First-principles data

compound & case & functional & remark & ¹⁷O C_Q [MHz] & asymmetry parameter η of the electric field gradient tensor \\
\hline
a-InGaZnO4 & O atom (bonded to 2 In, 1 Ga and 1 Zn; 3.60 Å from the defect) at an O vacancy holding two H (charge +2; as one H on metal and a hydroxyl; the missing O was bonded to 2 In and 1 Ga; nearest metals Ga at 1.8 Å, In at 2.1 Å, In at 3.0 Å, Ga at 3.7 Å and Ga at 3.7 Å) & r2SCAN & such values missed their lab check; a learned potential made the glass & 2.98 & 0.82 \\